First-principles data

At the r2SCAN+rVV10 level, a neutral Sb vacancy in La3TiSb5 (space group P63/mcm) (site 4d at 1/3 2/3 0, Sb-rich) shows an E_form of 1.87 eV.
At the DFT (r2SCAN) level, a neutral vacant Sc site in Sc₄MgGa₅ (space group P4/mmm) (Wyckoff position 2g (0, 0, 0.4), Sc-rich limit) shows an E_form of 1.02 eV.
According to r2SCAN+rVV10, a neutral vacant Yb site in YbOCl (ytterbium oxychloride) (space group R3̄m) (ytterbium-rich environment) has an E_form of 12.93 eV.
At the DFT (r2SCAN) level, a neutral Ni vacancy in Sc3Ni20B6 (space group Fm-3m) (site 48h at 0 0.17 0.17, Ni-rich) shows an E_form of 1.45 eV.
According to DFT (r2SCAN), a neutral Ir vacancy in IrSn4 (space group I41/acd) (Ir-rich) has an E_form of 2.24 eV.
At the DFT (r2SCAN) level, a neutral vacant Nd site in 6H-perovskite Ba₃NdRu₂O₉ (space group P6₃/mmc) (neodymium-rich environment) shows an E_form of 7.83 eV.
At the r2SCAN+rVV10 level, a neutral Te vacancy in CuInTeS (space group Cc) (Te-rich) shows an E_form of 1.90 eV.
According to r2SCAN+rVV10, a neutral vacant Se site in Co₂PdTa₄Se₁₂ (space group C2/m) (Wyckoff position 4i (0.18, 0, 0.76), Se-rich limit) has an E_form of 2.36 eV.
According to DFT (r2SCAN), a neutral O vacancy in Dy2CuB8O16 (space group P21/c) (site 4e at 0.23 0.09 0.35, O-rich) has an E_form of 5.15 eV.
According to DFT (r2SCAN), a neutral vacant Sn site in Ru₂CrSn (space group Fm3̄m) (tin-rich environment) (remark: ends as Ru on Sn's site beside a vacancy of Ru) has an E_form of 3.78 eV.
According to DFT (r2SCAN), a neutral vacant Au site in Sc₂Au₂Sn (space group P4/mbm) (gold-rich environment) (remark: Another defect let the crystal relax to a form that is 11 meV per atom lower, so the crystal is unstable at 0 K, and these numbers are for the undistorted form) has an E_form of 1.40 eV.
According to DFT (r2SCAN), a neutral vacant B site in Sc₂VIr₅B₂ (space group P4/mbm) (boron-rich environment) has an E_form of 0.43 eV.